Li4H8O4Br3Cl [Pm, monoclinic]
functional: DFT-PBEsol
mean interatomic distance between chlorine and its 2 nearest neighbouring atoms: 2.193 Å
mean interatomic distance between bromine and its 2 nearest neighbouring atoms: 2.264 Å

H4MnO2BrCl [Cm, monoclinic]
functional: DFT-PBE
mean interatomic distance between chlorine and its 2 nearest neighbouring atoms: 2.330 Å
mean interatomic distance between bromine and its 2 nearest neighbouring atoms: 2.304 Å